Relaxed structures from a DFT study of interstitial Mo in In3AlAs4 (P-43m)

They can include metastable forms and reference structures, such as a clean host or a free molecule. Learned potentials proposed many of the starting structures, and made any amorphous part.

A periodic cell (Al6As24In18Mo, charge -3, net moment 1 μB), relaxed in DD-RSH-CAM:
49
Lattice="-5.9727 -5.9727 5.9727 -5.9727 5.9727 5.9727 -5.9727 0 -11.9455" pbc="T T T"
As -7.372 1.471 -7.408
In -8.583 -2.759 -6.474
Al -5.938 0.091 -5.9
In -9.001 2.871 -5.89
Al -11.936 0.107 -5.831
As -10.504 -4.537 -4.603
As -13.349 -1.479 -4.548
As -7.431 -1.231 -4.534
As -10.691 1.614 -4.333
In -11.837 -2.97 -2.974
In -9.044 0.087 -2.955
In -3.125 -0.077 -2.9
In -12.399 3.231 -2.697
As -12.89 0.814 -1.702
As -4.837 -1.574 -1.62
As -7.366 1.432 -1.394
As -10.392 -1.515 -1.343
As -16.454 -1.394 -1.342
As -10.549 4.541 -1.319
In -8.758 -3.007 0.018
Al -5.875 -0.012 -0.039
In -8.88 3.017 0.027
Al -11.743 -0.164 0.255
Mo -14.254 0.578 0.32
As -1.515 -1.312 1.337
As -10.417 -4.466 1.437
As -4.552 1.501 1.423
As -7.322 -1.361 1.47
As -10.311 1.412 1.502
As -7.392 4.605 1.499
As -13.443 -1.579 1.598
In -12.774 2.232 2.033
In -5.941 -2.929 3.026
In -3.018 0.064 2.995
In -5.966 3.028 3.039
In -11.839 -3.007 3.079
In -14.99 0.026 3.145
In -8.821 0.043 3.105
As -7.413 -4.56 4.457
As -10.445 -1.387 4.606
As -4.622 -1.287 4.59
As -13.224 1.429 4.565
As -7.389 1.538 4.683
In -9.108 3.165 5.885
Al -6.002 -5.892 5.979
In -8.892 -3.019 5.95
Al -11.898 0.028 6.045
As -10.477 1.496 7.426
In -8.979 -0.03 8.924

A periodic cell (Al6As24In18Mo, charge -1, net moment 1 μB), relaxed in DD-RSH-CAM with forces of up to 0.12 eV/Å left:
49
Lattice="-5.9727 -5.9727 5.9727 -5.9727 5.9727 5.9727 -5.9727 0 -11.9455" pbc="T T T"
As -7.425 1.457 -7.4
Al -5.875 0.151 -5.99
In -8.937 -2.647 -5.904
Al -11.943 0.096 -5.943
In -8.951 2.989 -5.917
As -10.885 -4.649 -4.533
As -7.18 -1.244 -4.53
As -10.521 1.478 -4.46
In -14.847 0.029 -2.963
In -8.824 0.079 -3.016
In -11.999 -2.92 -2.938
In -3.192 -0.074 -2.907
In -11.972 3.054 -2.915
As -10.224 -1.591 -1.579
As -4.86 -1.625 -1.643
As -16.443 -1.393 -1.394
As -13.187 1.273 -1.387
As -7.334 1.492 -1.396
As -10.492 4.539 -1.34
Al -11.603 -0.176 -0.169
Al -5.845 -0.027 -0.068
In -8.746 -2.996 0.069
In -8.898 2.999 0.069
Mo -14.691 0.726 0.701
As -13.223 -1.395 1.275
As -10.455 -4.422 1.439
As -10.384 1.313 1.368
As -4.543 1.48 1.423
As -7.3 -1.345 1.482
As -7.431 4.589 1.534
In -12.748 2.174 2.141
In -2.981 0.045 2.944
In -5.966 -2.998 3.028
In -11.912 -2.887 3.021
In -5.969 3.009 3.02
In -8.88 0.025 3.062
In -14.814 0.067 3.316
As -7.475 -4.592 4.471
As -4.591 -1.31 4.516
As -10.456 -1.393 4.608
As -7.425 1.534 4.63
As -13.089 1.468 4.711
In -9.168 3.087 5.887
Al -6.137 5.878 5.912
In -8.909 -3.007 5.967
Al -11.861 -0.042 6.129
As -7.379 -1.404 7.374
As -7.504 4.457 7.396
As -10.457 1.441 7.485

A periodic cell (Al6As24In18Mo, charge +5, net moment 1 μB), relaxed in DD-RSH-CAM:
49
Lattice="-5.9727 -5.9727 5.9727 -5.9727 5.9727 5.9727 -5.9727 0 -11.9455" pbc="T T T"
As -7.343 1.384 -7.446
In -8.944 -2.74 -5.956
Al -11.925 0.035 -5.988
In -8.942 2.787 -5.962
Al -5.961 0.035 -5.923
As -10.455 -4.596 -4.585
As -4.519 1.468 -4.568
As -7.328 -1.4 -4.483
As -10.537 1.385 -4.47
In -11.84 3.161 -3.116
In -8.883 0.031 -2.958
In -3.022 0.009 -2.97
In -12.004 -2.818 -2.832
In -5.807 2.876 -2.826
As -10.393 -1.414 -1.403
As -4.553 -1.405 -1.425
As -13.394 1.383 -1.356
As -7.397 1.449 -1.384
As -16.429 -1.348 -1.346
As -10.552 4.5 -1.325
Mo -14.904 0.024 0.014
Al -11.738 0.03 0.026
Al -5.957 0.001 0.013
Al -0.17 0.032 0.008
In -8.881 -2.974 0.056
In -8.899 2.991 0.063
As -13.404 -1.353 1.385
As -1.515 -1.416 1.435
As -4.508 1.446 1.407
As -7.354 -1.408 1.453
As -10.448 1.457 1.488
As -7.391 4.614 1.463
In -6.087 2.875 2.855
In -5.982 -2.986 2.99
In -8.878 0.01 2.999
In -3.026 0.031 2.986
In -11.892 2.984 3.008
In -14.921 -0.006 3.238
As -7.425 -4.514 4.511
As -10.483 -1.356 4.542
As -4.582 -1.395 4.515
As -13.305 1.464 4.584
As -7.382 1.473 4.597
In -8.977 -2.984 5.935
In -8.999 3.002 5.941
Al -11.925 -0.009 5.989
As -7.333 -1.474 7.331
As -10.54 1.465 7.39
In -8.934 -0.011 8.743

A periodic cell (Al6As24In18Mo, charge +2, net moment 4 μB), relaxed in DD-RSH-CAM with forces of up to 0.19 eV/Å left:
49
Lattice="-5.9727 -5.9727 5.9727 -5.9727 5.9727 5.9727 -5.9727 0 -11.9455" pbc="T T T"
As -7.465 1.414 -7.337
In -9.234 -2.95 -6.049
Al -6.023 -0.047 -5.959
In -9.023 3.02 -5.956
As -7.397 -1.614 -4.559
As -4.57 1.42 -4.603
As -10.675 -4.57 -4.549
As -10.532 1.418 -4.515
As -13.397 4.505 -4.486
In -8.924 -0.047 -3.055
In -2.945 0.06 -3.066
In -12.079 -3.007 -2.975
In -11.985 2.933 -2.936
In -5.692 -2.806 -2.833
As -10.444 -1.542 -1.552
As -7.37 1.404 -1.522
As -4.362 -1.295 -1.311
As -13.422 1.387 -1.325
As -10.577 4.439 -1.336
In -8.921 -3.076 -0.088
Al -11.784 -0.137 -0.148
Al -5.987 0.03 -0.001
Al -0.104 -0.048 -0.017
In -8.87 2.936 -0.029
As -7.422 -1.461 1.344
As -13.373 -1.335 1.406
As -10.474 1.412 1.4
As -4.566 1.442 1.431
As -7.387 4.561 1.374
Mo -13.252 1.455 1.486
In -11.918 -2.95 2.946
In -6.019 -2.994 2.937
In -15.194 -0.09 3.028
In -8.928 -0.05 2.961
In -3.004 0.022 2.976
In -5.995 2.999 2.967
As -13.323 1.402 4.343
As -7.42 -4.525 4.531
As -10.488 -1.447 4.511
As -4.658 -1.354 4.471
As -7.411 1.423 4.51
As -4.609 4.539 4.561
Al -11.93 -0.024 5.884
In -8.973 -2.994 5.977
Al -6.027 0.026 5.999
In -8.923 2.919 6.022
As -7.461 -1.402 7.423
As -10.563 1.412 7.377
In -9.047 -0.017 8.983

A periodic cell (Al6As24In18Mo, charge +1, net moment 1 μB), relaxed in DD-RSH-CAM:
49
Lattice="-5.9727 -5.9727 5.9727 -5.9727 5.9727 5.9727 -5.9727 0 -11.9455" pbc="T T T"
As -7.394 1.438 -7.413
In -9.061 -2.849 -6.118
In -8.977 2.989 -5.99
Al -6.022 0.012 -5.935
As -10.535 1.427 -4.551
As -4.535 1.433 -4.571
As -10.386 -4.588 -4.54
As -7.435 -1.457 -4.54
As -13.365 -1.45 -4.547
As -13.358 4.551 -4.548
In -11.901 -3.022 -3.028
In -8.996 -0.011 -2.987
In -2.951 0.034 -3.011
In -12.009 2.936 -2.987
In -5.83 -2.828 -2.931
As -7.421 1.426 -1.452
As -10.523 -1.462 -1.448
As -4.463 -1.348 -1.359
As -13.436 1.382 -1.415
As -10.654 4.421 -1.308
In -8.934 -3.042 -0.096
Al -11.946 -0.054 -0.041
Al -17.859 -0.015 0.006
Al -6.008 0.02 0.007
In -8.96 2.945 0.036
As -7.43 -1.461 1.379
As -13.409 -1.405 1.443
As -10.559 1.39 1.433
As -4.555 1.435 1.417
As -7.404 4.561 1.39
Mo -13.43 1.451 1.465
In -6.004 -3.02 2.93
In -11.943 -2.986 2.973
In -8.991 -0.063 2.969
In -2.974 0.025 2.958
In -6.002 2.981 2.956
In -15.095 -0.237 3.124
As -4.641 -1.358 4.447
As -13.368 1.386 4.36
As -10.513 -1.471 4.542
As -7.437 1.414 4.498
As -4.569 4.509 4.523
As -7.362 -4.556 4.559
Al -11.957 -0.01 5.886
In -8.944 -3.009 5.967
Al -6.019 0.025 5.972
In -8.931 2.96 5.986
As -10.534 1.404 7.357
In -9.005 -0.054 8.935

A periodic cell (Al6As24In18Mo, charge +1, net moment 3 μB), relaxed in DD-RSH-CAM with forces of up to 0.14 eV/Å left:
49
Lattice="-5.9727 -5.9727 5.9727 -5.9727 5.9727 5.9727 -5.9727 0 -11.9455" pbc="T T T"
As -7.423 1.35 -7.455
In -8.986 -2.842 -6.022
Al -5.982 0.01 -5.968
In -8.968 2.868 -6.019
As -10.729 -4.395 -4.716
As -13.323 -1.48 -4.559
As -7.365 -1.444 -4.546
As -10.532 1.407 -4.534
As -4.604 1.463 -4.538
In -3.054 -0.019 -3.055
In -8.911 0.007 -3.035
In -11.896 3.027 -3.001
In -11.956 -2.968 -2.873
In -5.944 2.967 -2.835
As -10.434 -1.409 -1.467
As -16.443 -1.38 -1.425
As -4.565 -1.427 -1.447
As -13.387 1.413 -1.442
As -7.433 1.403 -1.394
As -10.51 4.544 -1.388
Al -0.114 0.019 -0.081
In -8.974 -2.98 0.042
Al -11.845 -0.026 -0.012
Al -5.979 -0.014 0.004
In -8.959 2.977 0.033
Mo -14.854 0.106 0.418
As -13.179 -1.631 1.277
As -7.392 -1.436 1.438
As -4.556 1.453 1.397
As -7.396 4.536 1.442
As -10.517 1.427 1.452
In -2.995 -0.011 2.879
In -5.987 -3.003 2.993
In -8.932 0.005 2.976
In -11.964 2.951 3.013
In -5.974 2.976 2.993
In -14.856 -0.02 3.096
As -7.484 -4.557 4.455
As -4.564 -1.374 4.464
As -10.479 -1.383 4.574
As -13.353 1.434 4.629
As -7.396 1.432 4.553
In -8.982 2.984 5.936
In -8.946 -2.994 5.956
Al -11.933 -0.009 6.012
Al -5.973 -0.007 5.961
As -10.523 1.451 7.396
As -7.398 4.508 7.362
In -8.933 -0.007 8.842

A periodic cell (Al6As24In18Mo, charge +1, net moment 5 μB), relaxed in DD-RSH-CAM:
49
Lattice="-5.9727 -5.9727 5.9727 -5.9727 5.9727 5.9727 -5.9727 0 -11.9455" pbc="T T T"
As -7.387 1.402 -7.42
In -8.961 -2.915 -5.974
Al -5.971 0.005 -5.96
In -8.95 2.901 -5.974
As -10.588 -4.49 -4.489
As -7.393 -1.416 -4.532
As -10.528 1.407 -4.536
As -4.525 1.417 -4.549
In -11.889 3.079 -3.069
In -5.967 -2.978 -2.985
In -8.958 -0.002 -2.984
In -2.977 -0.018 -2.989
In -11.994 -2.892 -2.906
In -5.901 2.894 -2.897
As -13.311 1.483 -1.497
As -10.49 -1.409 -1.395
As -4.543 -1.426 -1.437
As -7.418 1.401 -1.4
As -10.519 4.544 -1.406
In -8.945 -2.994 0.011
Mo -14.908 0.002 0.02
Al -11.915 0.018 0.015
Al -5.971 -0.023 0.002
In -8.961 2.978 0.004
As -7.399 -1.432 1.431
As -1.451 -1.415 1.393
As -10.512 1.44 1.446
As -4.521 1.408 1.4
As -7.403 4.547 1.413
As -13.304 -1.503 1.491
In -6.025 2.908 2.905
In -5.974 -2.981 2.98
In -8.962 -0.014 2.976
In -2.987 -0.006 2.976
In -14.922 0.005 3.053
As -7.402 -4.537 4.516
As -4.553 -1.415 4.527
As -7.414 1.419 4.541
As -4.595 4.494 4.491
As -10.503 -1.423 4.555
As -13.354 1.445 4.552
In -8.97 2.981 5.949
Al -6.005 -5.956 5.954
In -8.949 -2.997 5.959
Al -11.945 -0.004 5.968
Al -5.974 0.006 5.956
As -7.396 -1.431 7.375
As -10.534 1.446 7.383
In -8.968 0.008 8.881
